Calculated properties

## reaction Hf(CH3O)(MeCp)2N* → Hf(MeCp)2N* + CH3O* on Hf/N-terminated HfN(100)
optB88-vdW//rev-vdW-DF2 results
remark: the same calculation in rev-vdW-DF2 missed its lab check
activation barrier relative to the adsorbed reactant: 1.24 eV

## H-terminated Ge(111) (one H per surface Ge atom), etch step (*Ge)GeH(OH)2 + HF(g) + H2O(g) → *GeH + GeHF(OH)2(g) + H2O(g) (HF breaking the last Ge-Ge back bond, with H2O as the proton's relay), 1.25 nm² surface cell
HSE06-D3(BJ)//r²SCAN+rVV10 with a ωB97M-V cluster correction results
remark: r2SCAN+rVV10 missed its lab check on barriers
intrinsic activation barrier (referenced to the adsorbed reactants): 1.80 eV
saddle-point energy relative to the separated-reactant asymptote: 0.78 eV
reverse barrier height measured from the adsorbed product state: 1.38 eV
overall activation energy (maximum energy rise from any state to any later state, desorption included): 1.80 eV

## luzonite Ga₀.₇₅Al₀.₂₅As in P-43m, No. 215, rhenium at the gallium position, chemically ordered alloy
DD-RSH-CAM results
remark: spin-orbit coupling matters here, and is left out; less sure for a partly filled d or f shell
charge-state transition level (0/+) referenced to the VBM: 0.45 eV
charge-state transition level (0/+) under the CBM: 1.44 eV
charge-state transition level (-/0) referenced to the VBM: 1.70 eV
charge-state transition level (-/0) under the CBM: 0.20 eV

## beta-PbF₂ (111), reaction Pb* + 2 F* + SiBr4(g) → Pb vacancy + PbFBr(g) + SiFBr3(g) at a top Pb atom (originally bonded to 7 F), 1.35 nm² surface cell
ωB97M-V//r²SCAN+rVV10 results
remark: r2SCAN+rVV10 missed its lab check on which materials etch; may include a rearrangement of the surface; the vacancy's form may be peculiar to r2SCAN+rVV10
energy of the overall reaction per atom removed: 1.79 eV

## amorphous InGaZnO4 (cooled at 3 K/ps), O atom (bonded to 1 Ga and 2 Zn; to 1 Ga and 3 Zn without the defect; 2.63 Å from the defect) at an O vacancy with one H 3.4 Å away (charge -1; as H on metal; the missing O was bonded to 2 Ga and 2 Zn; the metals nearest to the vacant site are Zn at 1.3 Å, Zn at 1.6 Å, Ga at 2.3 Å, In at 2.8 Å and Ga at 3.2 Å)
r²SCAN results
remark: not checked against measurements; a learned potential made the glass; it may ionize in a larger cell; metals trap two of the electrons, and in HSE06 such forms are almost never as stable as charge +1; without the cell's charged background, about 0.2 eV higher per unit of positive charge; with the core hole its sign may differ
O 1s binding energy shift without final-state effects, relative to the O average in the defect-free film: -0.13 eV
initial-state chemical shift of the O 1s XPS binding energy from the same atom's defect-free value: -0.48 eV

## W₂N (ditungsten nitride) in I4₁/amd, No. 141, unsupported 0.21-nm-thick nanosheet with (100) faces, made, 1 monolayer
RPBE on rescaled r²SCAN geometries results
largest local magnetic moment on any atom: 1.38 μB
minimum atomic magnetic moment m_min (negative when opposite to the largest moment): -1.38 μB
sum of local magnetic moments per 6-atom cell: 0.00 μB

## O-vacancy defect in an a-In-Zn-O film composition of In:Zn = 1:2 (atomic), site average
r²SCAN + transition-state theory results
remark: a learned potential made the glass; not checked against measurements
log10 of the vacancy hop rate (s⁻¹), lowest-barrier hop, charge state +2, 100 °C: 6.1
log10 of the vacancy hop rate (s⁻¹), lowest-barrier hop, charge state +2, 250 °C: 8.1
log10 of the vacancy hop rate (s⁻¹), lowest-barrier hop, charge state +2, 400 °C: 9.2

## dissociative ionization of gas-phase WF₄Cl₂ by electron impact to give WF₄Cl⁺ + Cl + 2e⁻
CCSD(T)//ωB97X-D3(BJ) results
remark: not checked against measurements; some of this molecule's thresholds have a large triples correction
thermochemical threshold at 0 K: 11.77 eV

## amorphous InGaO_x (In/Ga = 3/1), Ga atom (bonded to 4 O; 3.70 Å from the defect) at an O vacancy holding two H (charge +2; as one H on metal and a hydroxyl; the missing O was bonded to 2 In and 2 Ga; nearest metals Ga at 1.8 Å, In at 2.4 Å, Ga at 2.4 Å, In at 2.4 Å and Ga at 3.4 Å)
r²SCAN results
remark: such values missed their lab check; a learned potential made the glass
⁷¹Ga quadrupolar coupling constant C_Q: -12.5 MHz
quadrupolar asymmetry parameter η_Q: 0.52

## gas-phase conversion of MoO₂I₂ to MoO₂(SiHCl₂)I via silylation by SiH₂Cl₂ with release of HI
ωB97M-V//ωB97X-D3(BJ) results
remark: not checked against measurements
Δ‡H at 298 K (singlet PES, referenced to separated reactants): 159.1 kJ mol⁻¹

## P at the Sc site in the (111)-oriented Al₃Sc/TiN coincidence-lattice interface with N-terminated TiN, area per solute 0.87 nm², supercell with 1:4 surface cells, rotation angle 0°, in-plane strains in TiN of -3.4% and -3.4%
RPBE results
remark: not checked against measurements; an idealized interface, with no sites tried inside the TiN
segregation energy at the most stable site, relative to a substitutional site in bulk Al₃Sc (negative = favorable segregation): -0.65 eV

## NiAl in Pm-3m, Re on Al's site
r²SCAN results
remark: not checked against measurements
defect formation energy of dissolved Re, chemical potentials fixed by bulk Re and bulk Al: 2.72 eV